Calculated properties

| Formula | Space group | System | Theory | Remark | Surface energy [J/m²] |
|---|---|---|---|---|---|
| orthorhombic Ba-Mg-Au-Ga compound BaMgAuGa2(100) surface | Imm2, #44 | 11.1 Å thick layer | DFT-LDA | doubtful: it includes the strain energy of another functional's geometry | 1.0 |
| Y6CoCu5 | Immm | (001) surface, 14.4 Å film | r2SCAN+rVV10 | doubtful: it includes the strain energy of another functional's geometry | 1.3 |
| CsRbPdSe2 | Imm2 | (100) surface, 11.5 Å film | r2SCAN+SOC | doubtful: it includes the strain energy of another functional's geometry | 0.6 |
| rhombohedral Sc-Pt-Ni-Au compound Sc4PtNi2Au(11-20) surface | R-3m, #166 | 6.8 Å thick layer | HSE06 hybrid DFT | doubtful: it includes the strain energy of another functional's geometry | 1.3 |
| Mg4In2N | I41/amd | (110) surface, 4.6 Å film | r2SCAN+rVV10 | - | 1.1 |
| Ba2AuN | R-3m | (11-20) surface, 6.0 Å film | DFT (PBEsol) | - | 0.6 |
| InGa2Al2Sb5 | Cm | (010) surface, 4.4 Å film | HISS | doubtful: it includes the strain energy of another functional's geometry | 0.5 |
| WNi3Zn2 | P4/mmm | (101) surface, 10.3 Å film | PET-MAD-S 1.6 (machine-learned potential) | - | 2.4 |
| BaNi2Ga2 | I4/mmm | (100) surface, 8.3 Å film | HSE06 hybrid DFT | doubtful: it includes the strain energy of another functional's geometry | 0.9 |
| monoclinic ordered Ga0.4Al0.6N(100) surface | C2/m, #12 | 9.8 Å thick layer | PET-OMat-S (machine-learned potential) | - | 1.6 |
| orthorhombic Mn-Pt-Pd compound Mn2PtPd(110) surface | Pmmm, #47 | 4.4 Å thick layer | PBEsol+SOC | not the ground state | 1.6 |
| monoclinic copper hafnium sulfide Cu2HfS3(110) surface | C2/m, #12 | 7.2 Å thick layer | DFT-LDA | doubtful: it includes the strain energy of another functional's geometry | 0.8 |